At the SevenNet-0 (machine-learned potential) level, InGa3O6 (Cm, no. 8) shows a ΔE_f of -1.80 eV per atom.

At the optB88-vdW level, BiPO2Se2 (Cmmm, no. 65) (remark: doubtful: it includes the strain energy of another functional's geometry) shows a ΔE_f of -0.49 eV per atom.

At the rev-vdW-DF2 level, SnGe3Se3Te (Pm, no. 6) shows a ΔE_f of -0.22 eV per atom.

According to PET-OMAD-S+D3(BJ) (machine-learned potential), Si3Ge3N8 (P-6, no. 174) has a ΔE_f of -0.79 eV per atom.

At the r2SCAN+rVV10 level, vacancy-ordered double perovskite Cs2SnCl6 (remark: doubtful: it includes the strain energy of another functional's geometry) shows a ΔE_f of -1.87 eV per atom.

According to r2SCAN+rVV10, Mg6LuSc (P-6m2) (remark: doubtful: it includes the strain energy of another functional's geometry) has a ΔE_f of -0.03 eV per atom.

At the PET-MAD-S 1.6+D3(BJ) (machine-learned potential) level, Ba3CaCl8 (Pm-3m, no. 221) shows a ΔE_f of -2.96 eV per atom.

At the MACE-MPA-0 (machine-learned potential) level, Sr2ZrSnO6 (Fm-3m, no. 225) shows a ΔE_f of -2.87 eV per atom.

At the PET-OMat-S (machine-learned potential) level, Bi2S3 (R-3m, no. 166) shows a ΔE_f of 0.29 eV per atom. As measured, Bi2S3 (Pnma) has a formation enthalpy of -143 kJ/mol (298 K).

At the GGA-PBE level, Mg2Ho3V6 (Im-3m, no. 229) shows a ΔE_f of 0.32 eV per atom.

According to rev-vdW-DF2, HgBr (I4/mmm, no. 139) has a ΔE_f of -0.56 eV per atom. When it is measured, the formation enthalpy is -204.2 kJ/mol for Hg2Br2 (single crystal, 298 K).

According to LAK, Ge5C3 (P3m1, no. 156) (remark: doubtful: it includes the strain energy of another functional's geometry) has a ΔE_f of 0.61 eV per atom.

According to DFT-LDA, LiScS2 (P-6m2, no. 187) has a ΔE_f of -1.82 eV per atom.

At the PET-MAD-S 1.6 (machine-learned potential) level, Sc4InN5 (C2/m, no. 12) shows a ΔE_f of -1.76 eV per atom.

According to GGA-PBE, FeCoSi (P-3m1) has a ΔE_f of -0.40 eV per atom.

According to GGA-PBE, ZnNiSi2O6 (C2/c, no. 15) has a ΔE_f of -2.06 eV per atom.